{"formula": "C49 HfSi2", "sg": "Cmcm", "case": "neutral Si vacancy (next to 4 Hf and 4 Si), 30-atom cell, Si-rich", "xc": "PBEsol", "formation energy [eV]": 1.75}
{"formula": "BaPbSn₂O₆", "sg": "No. 38", "case": "neutral vacancy on the Sn sublattice, periodic cell with 30 atoms", "xc": "PBEsol", "theoretical widest gap near the Fermi level [eV]": 1.192, "theoretical gap between filled and empty levels [eV]": 0.226}
{"formula": "Ge₃Br₂I₄", "sg": "No. 164", "case": "neutral vacancy on the Ge sublattice (next to 6 Br), 36-atom supercell, elemental reference states", "xc": "LDA", "remark": "doubtful: it includes the strain energy of another functional's geometry", "formation energy [eV]": 2.37}
{"formula": "InGaSeTe", "sg": "No. 160", "xc": "PET-OMat-S+D3(BJ) (machine-learned potential)", "elastic constant C44 [GPa]": 11.76, "Poisson's ratio (Hill average)": 0.248}
{"formula": "L10 CuNi", "xc": "PBEsol", "volume [Å³ per atom]": 10.8}
{"formula": "SiGe₃", "sg": "No. 156", "xc": "r²SCAN", "remark": "doubtful: it includes the strain energy of another functional's geometry", "formation energy [eV per atom]": 0.04}
{"formula": "InGaSb₂", "sg": "No. 8", "case": "Pb at the Ga position (6-fold site), 1 in every 8 substituted", "xc": "LDA", "density of states within about 0.4 eV of the Fermi level [states/eV per atom]": 0.422}
{"formula": "CsIO₃", "sg": "No. 160", "case": "neutral I interstitial, periodic cell with 35 atoms", "xc": "r²SCAN+D3(BJ)-ATM", "net spin moment of the cell [μB]": 1, "largest spin moment on one atom [μB]": 0.352}